{"compound": "tetragonal CSi3", "space_group": "P-4m2, No. 115", "system": "neutral carbon-on-silicon antisite defect (next to 4 Si), 32-atom host supercell", "method": "DFT (PBEsol)", "density of electronic states g(E) within roughly 0.4 eV on either side of the Fermi level [states/eV per atom]": 0.125}
{"compound": "polydymite (Ni3S4)", "method": "DFT (PBE)", "density of electronic states g(E) within roughly 0.4 eV on either side of the Fermi level [states/eV per atom]": 0.607}
{"compound": "rhombohedral PbCdTe2", "space_group": "R-3m, No. 166", "system": "bismuth dopant on a lead site, 1-in-7 replacement", "method": "vdW-DF-C09", "density of electronic states g(E) within roughly 0.4 eV on either side of the Fermi level [states/eV per atom]": 0.152}
{"compound": "LaPd2In", "space_group": "P63/mmc", "method": "DFT (PBE)", "density of electronic states g(E) within roughly 0.4 eV on either side of the Fermi level [states/eV per atom]": 0.528}
{"compound": "hcp Al", "space_group": "P63/mmc, No. 194", "system": "(10-10) surface plane, 19.7 Å thick layer", "method": "MS2", "density of electronic states g(E) within roughly 0.4 eV on either side of the Fermi level [states/eV per atom]": 0.412}
{"compound": "tetragonal WMoCuAl5", "space_group": "P4/mmm, No. 123", "method": "DFT (r2SCAN)", "density of electronic states g(E) within roughly 0.4 eV on either side of the Fermi level [states/eV per atom]": 0.122}
{"compound": "cubic LiRhAl2", "space_group": "Fm-3m, No. 225", "system": "cadmium dopant on an aluminum site, 1-in-16 replacement", "method": "DFT (PBEsol)", "density of electronic states g(E) within roughly 0.4 eV on either side of the Fermi level [states/eV per atom]": 0.376}
{"compound": "FeI2", "space_group": "P-3m1", "system": "Ag substituting for Fe, 25% Ag", "method": "DFT (PBE)", "density of electronic states g(E) within roughly 0.4 eV on either side of the Fermi level [states/eV per atom]": 0.914, "spin polarization near E_F [%]": -62.61, "total magnetic moment per cell [Bohr magnetons]": 12.89, "highest spin moment of any atom [Bohr magnetons]": 3.388}
{"compound": "monoclinic Hf3ZrN4", "space_group": "Cm, No. 8", "system": "neutral interstitial carbon atom, 40-atom host supercell", "method": "DFT (r2SCAN)", "density of electronic states g(E) within roughly 0.4 eV on either side of the Fermi level [states/eV per atom]": 0.233}
{"compound": "rhombohedral InCu3O2", "space_group": "R-3m, No. 166", "system": "neutral vacancy on the indium sublattice, 24-atom host supercell", "method": "DFT (PBEsol)", "density of electronic states g(E) within roughly 0.4 eV on either side of the Fermi level [states/eV per atom]": 0.160}
{"compound": "tetragonal Bi2O2Te", "space_group": "I4/mmm, No. 139", "system": "neutral tellurium-on-bismuth antisite defect, 25-atom host supercell", "method": "DFT (LDA)", "density of electronic states g(E) within roughly 0.4 eV on either side of the Fermi level [states/eV per atom]": 0.117}
{"compound": "Sn2Si3Ge5", "space_group": "Cm", "method": "DFT (LDA)", "density of electronic states g(E) within roughly 0.4 eV on either side of the Fermi level [states/eV per atom]": 0.068}